Simulation summary

LaCsTe2 [R3m] by r2SCAN -> D_calc 4.963 g/cc, average nearest-neighbor distance 3.408 Å, lattice constant a 4.746 Å, cell length c 27.12 Å, mean La-site bond distance (CN = 6) 3.263 Å
ZrHfB4 [Immm] by r2SCAN -> D_calc 8.589 g/cc, average nearest-neighbor distance 2.056 Å, lattice constant a 3.151 Å, cell length b 5.460 Å, cell length c 7.032 Å, mean Zr-site bond distance (CN = 12) 2.531 Å
Pd7InAu4 [P-43m] by r2SCAN -> D_calc 11.76 g/cc, average nearest-neighbor distance 2.658 Å, lattice constant a 6.150 Å, average distance d_avg from In to the 4 nearest atoms 2.677 Å, average distance d_avg from Pd to the 4 nearest atoms 2.661 Å
WZrHf2N4 [P3m1] by r2SCAN -> D_calc 12.64 g/cc, average nearest-neighbor distance 2.203 Å, lattice constant a 3.058 Å, cell length c 11.16 Å, mean W-site bond distance (CN = 6) 2.168 Å
Sn2Te [P63/mmc] by r2SCAN -> D_calc 6.623 g/cc, average nearest-neighbor distance 3.143 Å, lattice constant a 4.908 Å, cell length c 8.774 Å, mean Sn-site bond distance (CN = 7) 3.164 Å
HfTaV [Imma] by r2SCAN -> D_calc 12.61 g/cc, average nearest-neighbor distance 2.763 Å, lattice constant a 5.340 Å, cell length b 5.590 Å, cell length c 7.244 Å, mean V-site bond distance (CN = 6) 2.656 Å
YCN2F [Cmcm] by r2SCAN -> D_calc 4.180 g/cc, average nearest-neighbor distance 1.637 Å, lattice constant a 3.490 Å, cell length b 9.063 Å, cell length c 7.431 Å, mean Y-site bond distance (CN = 9) 2.512 Å
Au3V4 [P6/mmm] by r2SCAN -> D_calc 11.99 g/cc, lattice constant a 5.191 Å, cell length c 4.717 Å
MgB2SiN4 [I-42m] by r2SCAN -> D_calc 3.351 g/cc, average nearest-neighbor distance 1.699 Å, lattice constant a 4.001 Å, cell length c 8.050 Å, mean B-site bond distance (CN = 4) 1.655 Å
YBa2S3 [P-3m1] by r2SCAN -> D_calc 4.532 g/cc, average nearest-neighbor distance 2.977 Å, lattice constant a 4.232 Å, cell length c 10.86 Å, mean Ba-site bond distance (CN = 6) 3.150 Å
zirconium digermanide [P6222] by r2SCAN -> D_calc 7.229 g/cc, average nearest-neighbor distance 2.784 Å, lattice constant a 5.154 Å, cell length c 7.083 Å, mean Zr-site bond distance (CN = 10) 2.905 Å
Zn5SSe2Te2 [R3m] by PBEsol -> D_calc 6.587 g/cc, average nearest-neighbor distance 2.640 Å, lattice constant a 3.763 Å, cell length c 47.63 Å, mean Zn-site bond distance (CN = 6) 2.695 Å
AgCsH3 [I4/mmm] by PBEsol -> D_calc 4.720 g/cc, average nearest-neighbor distance 1.965 Å, lattice constant a 6.085 Å, cell length c 9.268 Å, mean Cs-site bond distance (CN = 12) 3.167 Å
ZrMg2O4 [C2/m] by r2SCAN -> D_calc 3.756 g/cc, average nearest-neighbor distance 1.982 Å, lattice constant a 10.93 Å, cell length b 3.335 Å, cell length c 5.147 Å, β angle of the conventional unit cell 106.1 degrees
Zn2SrBaO2S2 [P3m1] by r2SCAN -> D_calc 4.623 g/cc, average nearest-neighbor distance 2.165 Å, lattice constant a 3.981 Å, cell length c 11.82 Å, average distance from the Zn site to the atoms in its nearest-neighbour shell 1.887 Å
Ba2TlTaO6 [Fm-3m], -0.8% uniaxial strain along [001] by HSE06 -> D_calc 8.474 g/cc, average nearest-neighbor distance 2.197 Å, shortest O–neighbor distance in the first coordination shell 1.973 Å, longest O–neighbour distance in the first coordination sphere 2.234 Å, mean ε_trans 0.255 %